DFT results

SrCuTeO6 (#149), neutral O-site vacancy, 27-site supercell, all Δμ = 0 relative to the elemental phases by r2SCAN+D3(BJ)-ATM (remark: doubtful: it includes the strain energy of another functional's geometry) => defect formation energy 0.15 eV
SrPt2Zn4 (P42/mnm), neutral Sr interstitial, 28-atom cell, from the pure elements by r2SCAN-L (remark: doubtful: it includes the strain energy of another functional's geometry) => defect formation energy 4.02 eV
dicalcium plumbide (#62), neutral Ca-site vacancy (13-fold site), in the lead-rich limit, using a cell of 24 atoms by r²SCAN (remark: doubtful: it includes the strain energy of another functional's geometry) => defect formation energy 0.69 eV
MgAg2TiSe4 (I-4), neutral Se vacancy, 32-atom cell, from the pure elements by MACE-MPA-0+D3(BJ) (machine-learned potential) => defect formation energy 2.69 eV
GeSi4C5 (C2), neutral C vacancy (site 3 of 3), 40-atom cell, from the pure elements by BLYP (remark: doubtful: it includes the strain energy of another functional's geometry) => defect formation energy 3.13 eV
In2Ga2P3As (#6), neutral Ga on the P site (site 3 of 6), 32-site supercell, all Δμ = 0 relative to the elemental phases by vdW-DF-C09 (remark: doubtful: it includes the strain energy of another functional's geometry) => defect formation energy 1.91 eV
LiAgPb2Cl6 (R3), neutral O interstitial, 40-atom cell, from the pure elements by r²SCAN => defect formation energy 1.05 eV
Pt5AlSn (#123), neutral Sn on the Pt site (12-fold site), 28-site supercell, all Δμ = 0 relative to the elemental phases by r²SCAN => defect formation energy 0.27 eV
Cd4HgZnTe6 (#8), neutral interstitial H, 36-site supercell, all Δμ = 0 relative to the elemental phases by PET-OMAD-S (machine-learned potential) => defect formation energy 0.92 eV
Mg14YMn (#187), neutral Y on the Mg site (next to 10 Mg, 1 Mn and 1 Y), 32-site supercell, all Δμ = 0 relative to the elemental phases by BEEF-vdW (remark: doubtful: it includes the strain energy of another functional's geometry) => defect formation energy 0.04 eV
Mg2Ir5CoB2 (P4/mbm), neutral Ir vacancy (4-fold site), 40-atom cell, from the pure elements by N12 (remark: doubtful: it includes the strain energy of another functional's geometry) => defect formation energy 2.51 eV
Ga7P3As2Sb2 (#8), neutral Sb on the P site (site 2 of 3), 42-site supercell, all Δμ = 0 relative to the elemental phases by PBEsol (remark: doubtful: it relaxed to a cell whose proportions differ from the given one's by over 8%) => defect formation energy 0.53 eV
Ca2Au3InAl4 (#115), neutral Au-site vacancy (4-fold site), 30-site supercell, all Δμ = 0 relative to the elemental phases by HSE06 (remark: doubtful: it includes the strain energy of another functional's geometry) => defect formation energy 1.85 eV
Fr2TlTaO4 (#44), neutral Tl-site vacancy, 32-site supercell, all Δμ = 0 relative to the elemental phases by SCAN+rVV10 (remark: doubtful: it includes the strain energy of another functional's geometry) => defect formation energy 2.08 eV
Hf3C2Si (#194), neutral Hf-site vacancy (6-fold site), 36-site supercell, all Δμ = 0 relative to the elemental phases by HSE06 (remark: doubtful: it includes the strain energy of another functional's geometry) => defect formation energy 7.93 eV
BaCu3S3 (#148), neutral S-site vacancy, 28-site supercell, all Δμ = 0 relative to the elemental phases by optPBE-vdW (remark: doubtful: it includes the strain energy of another functional's geometry) => defect formation energy 1.76 eV
La3Pd4 (P21/m), neutral Pd vacancy (next to 6 La and 3 Pd), 28-atom cell, La-rich by SevenNet-l3i5 (machine-learned potential) => defect formation energy -0.04 eV
HgZn2SeTe2 (#1), neutral Se-site vacancy (site 1 of 2), 24-site supercell, all Δμ = 0 relative to the elemental phases by r²SCAN => defect formation energy 1.96 eV
BaMgAu (#187), neutral Au on the Mg site, 24-site supercell, all Δμ = 0 relative to the elemental phases by PBEsol => defect formation energy -0.78 eV
TiRh6Al5 (#65), neutral Rh-site vacancy (next to 7 Al and 1 Ti), 36-site supercell, all Δμ = 0 relative to the elemental phases by r²SCAN => defect formation energy 1.91 eV
BaRuIrGe2 (#119), neutral Ru-site vacancy, 25-site supercell, all Δμ = 0 relative to the elemental phases by r2SCAN+SOC (remark: doubtful: it includes the strain energy of another functional's geometry) => defect formation energy 0.85 eV
Zr4InTe8 (#166), neutral interstitial Te, 26-site supercell, all Δμ = 0 relative to the elemental phases by r²SCAN => defect formation energy 1.15 eV
TiAl2 (#139), neutral Ti-site vacancy, in the titanium-rich limit, using a cell of 27 atoms by mBEEF (remark: doubtful: it includes the strain energy of another functional's geometry) => defect formation energy 2.06 eV
La3Y5S8 (R-3m), neutral H interstitial, 32-atom cell, from the pure elements by vdW-DF2 (remark: doubtful: it includes the strain energy of another functional's geometry) => defect formation energy -0.02 eV
ScCoH3 (Cmcm), neutral H vacancy (4-fold site), 40-atom cell, from the pure elements by PBEsol => defect formation energy 0.87 eV
NbW2ReSe8 (Imm2), neutral F interstitial, 24-atom cell, from the pure elements by PET-MAD-S 1.6+D3(BJ) (machine-learned potential) => defect formation energy -0.75 eV
Zr4AuSnC2 (#187), neutral Zr-site vacancy (site 2 of 2), 32-site supercell, all Δμ = 0 relative to the elemental phases by HSE06 (remark: doubtful: it includes the strain energy of another functional's geometry) => defect formation energy 4.55 eV
HfZr2TaSe8 (#10), neutral Hf on the Zr site (site 2 of 2), 24-site supercell, all Δμ = 0 relative to the elemental phases by LDA (remark: doubtful: it includes the strain energy of another functional's geometry) => defect formation energy 0.08 eV
Zn5SSe3Te (#8), neutral interstitial F, 30-site supercell, all Δμ = 0 relative to the elemental phases by r2SCAN+SOC (remark: doubtful: it includes the strain energy of another functional's geometry) => defect formation energy -2.23 eV
YTi3Pd12 (P4/mmm), neutral B interstitial, 32-atom cell, from the pure elements by LDA (remark: doubtful: it includes the strain energy of another functional's geometry) => defect formation energy 0.16 eV
Li2TlBiCl6 (#148), neutral Cl-site vacancy, 30-site supercell, all Δμ = 0 relative to the elemental phases by AM05 (remark: doubtful: it includes the strain energy of another functional's geometry) => defect formation energy 2.91 eV
KCuS (#194), neutral Cu-site vacancy, 24-site supercell, all Δμ = 0 relative to the elemental phases by LDA (remark: doubtful: it includes the strain energy of another functional's geometry) => defect formation energy 0.24 eV